First-principles data

Compound; Theory; Remark; Formation energy [eV per atom]
Th3P4-type hafnium(IV) nitride; r²SCAN+rVV10//rev-vdW-DF2; not checked against measurements; -1.88